Simulation summary

aminated monoclinic HfO2(001), with 3.8 bridging NH2 and 3.8 bridging OH per nm², reaction N-H* + Hf(NMe2)4 → N-Hf(NMe2)3* + HNMe2 (first ligand exchange), 1.06 nm² supercell | r2SCAN+rVV10 (remark: this method missed its lab check on barriers) | E<sub>a</sub> (relative to the adsorbed state) 0.61 eV | transition-state energy relative to the separated reactants -0.94 eV | barrier for the back reaction of the adsorbed products 0.70 eV | overall energy barrier including desorption (largest rise from any state to a later one) 0.61 eV
hydroxylated β-Ga<sub>2</sub>O<sub>3</sub>(010) with a terminal-OH coverage of 5.8 per nm² and a bridging-OH coverage of 5.8 per nm², reaction O-H* + MgCp2 → O-Mg(C5H5)* + CpH (first ligand exchange), 1.37 nm² supercell | rev-vdW-DF2//r2SCAN+rVV10 (remark: r2SCAN+rVV10 missed its lab check on barriers; a higher saddle may lie on the way) | E<sub>a</sub> (relative to the adsorbed state) 0.20 eV | transition-state energy relative to the separated reactants -1.22 eV | barrier for the back reaction of the adsorbed products 0.62 eV | overall energy barrier including desorption (largest rise from any state to a later one) 0.59 eV
NH<sub>2</sub>/NH-terminated amorphous Si<sub>3</sub>N<sub>4</sub> (4.3 NH<sub>2</sub>/nm², 4.3 NH/nm²), reaction N-H* + Si(nPr)(OMe)3 → N-Si(nPr)(OMe)2* + MeOH (Si(nPr)(OMe)3 = trimethoxy(propyl)silane), surface cell area 1.16 nm² | optB88-vdW//r2SCAN+rVV10 (remark: r2SCAN+rVV10 missed its lab check on barriers; its edge-sharing tetrahedra may be unusually reactive; one patch of a glass that a learned potential made; the slab has a lower form) | activation energy E<sub>a</sub> referenced to the adsorbed state 1.34 eV | transition-state energy relative to the separated reactants 0.24 eV
F-terminated Si(100)-(2×1), one F per dimer atom, etch step F2(g) → F (on a further Ge and a further Si) + F (on a further Si), with the surface's Ge-Si parted (the first reaction of F2 near the Si-Ge back bond of (*Ge)SiF3; once the site has reacted with 2 F2; Ge in place of three of the site's Si neighbours), 1.18 nm² supercell | HSE06-D3(BJ)//r2SCAN+rVV10 (remark: r2SCAN+rVV10 missed its lab check on barriers; a lower path may exist; another bond may react more easily; the saddle may be that of another motion) | activation energy E<sub>a</sub>, referenced to the adsorbed state 0.19 eV | transition-state energy relative to the separated reactants 0.14 eV | activation energy of the reverse reaction 5.76 eV | largest cumulative energy rise between any state and a later one on the reaction pathway 0.19 eV
α-cristobalite SiO2(101) with 4.9 single silanols per nm², reaction O-Hf(C5H5)(NMe2)2* + HCOOH → O-Hf(C5H5)(NMe2)(O2CH)* + HNMe2 (co-reactant's ligand exchange; following O-H* + HfCp(NMe2)3 → O-Hf(C5H5)(NMe2)2* + HNMe2; the grafted Hf is bonded to one O of the surface), 1.63 nm² cell | rev-vdW-DF2//r2SCAN+rVV10 (remark: r2SCAN+rVV10 missed its lab check on barriers) | E<sub>a</sub> (relative to the adsorbed state) 0.08 eV | transition-state energy relative to the separated reactants -0.29 eV | barrier for the back reaction of the adsorbed products 0.95 eV | overall energy barrier including desorption (largest rise from any state to a later one) 0.49 eV
amorphous TiO2 with 4.1 OH per nm², reaction O-H* + MoOF4 → O-MoOF3* + HF, 1.46 nm² cell | r2SCAN+rVV10 (remark: this method missed its lab check on barriers; one patch of a glass that a learned potential made) | activation energy E<sub>a</sub> referenced to the adsorbed state 0.64 eV | transition-state energy relative to the separated reactants -0.85 eV
bare WC(0001), ending in W, etch step HF(g) → F (on 1 W) + H (on 3 W) (HF breaking its H-F bond), 0.88 nm² supercell | rev-vdW-DF2//r2SCAN+rVV10 (remark: not checked against measurements) | activation energy E<sub>a</sub>, referenced to the adsorbed state 0.06 eV | transition-state energy relative to the separated reactants -0.30 eV | activation energy of the reverse reaction 1.59 eV
Si<sub>0.5</sub>Ge<sub>0.5</sub>(100)-2×1 with one F saturating the dangling bond of each dimer atom, etch step (*Ge)(*Si)SiF2 + HF(g) → (*Ge)SiF3 + *SiH (HF breaking the Si-Si back bond; once the site has reacted with 1 F2), at the Si that starts bonded to F at 1.59, F at 1.59, Si at 2.34 and Ge at 2.38 Å, whose 2.34 Å bond breaks, 1.22 nm² cell | HSE06-D3(BJ)//r2SCAN+rVV10 (remark: r2SCAN+rVV10 missed its lab check on barriers; one random arrangement of the alloy) | forward barrier from the adsorbed state 1.59 eV | transition-state energy relative to the separated reactants 1.20 eV | reverse barrier height 2.25 eV
organosilicate glass (SiCOH) with one methyl group to three Si (modelled as Si30C10O55H30), reaction Si-CH3 + HF → Si-F + CH4 of one molecule with one Si-CH3 bond, at the bond with the lowest transition state found | r2SCAN on r2SCAN+rVV10 geometries (remark: barely checked against measurements; the glass is a bond-switching model; probably about 0.2 eV too low, to judge by coupled cluster on molecules) | activation energy relative to the molecule's lowest-energy state next to the bond 1.65 eV
Pt(111) with 3.7 Cl per nm² on its terrace, etch step *PtCl2 + *Cl → PtCl3(g) (the Pt is an adatom, and takes Cl from the terrace), 1.07 nm² cell | RPBE//r2SCAN+rVV10 (remark: not checked against measurements; its electronic state is in doubt) | activation barrier 0.41 eV | E<sub>TS</sub> − E<sub>products</sub>(ads) 0.85 eV
amorphous Al<sub>2</sub>O<sub>3</sub> with 7.2 OH per 100 Å² of surface, reaction Hf(NEtMe)4 → Hf(NEtMe)3* + NEtMe* (Hf(NEtMe)4 = tetrakis(ethylmethylamido)hafnium), surface cell area 2.22 nm² | HSE06-D3(BJ)//r2SCAN+rVV10 (remark: r2SCAN+rVV10 missed its lab check on barriers; includes a surface proton's move; one patch of a glass that a learned potential made; the slab has a lower form) | activation energy E<sub>a</sub> referenced to the adsorbed state 0.99 eV
InN(0001)-2×2, N adatom structure, H-covered, reaction In(CH3)3(g) + H* → In(CH3)2* + CH4(g) (exchange with a surface group; the molecule's C atom bonds to the surface group's H atom, and the rest of the molecule stays on the surface) at a surface N adatom, 1.30 nm² supercell | HSE06-D3(BJ)//r2SCAN+rVV10 (remark: not checked against measurements) | E<sub>a</sub> (relative to the adsorbed state) 1.21 eV | transition-state energy relative to the separated reactants 0.34 eV | barrier for the back reaction of the adsorbed products 1.52 eV | overall energy barrier including desorption (largest rise from any state to a later one) 1.21 eV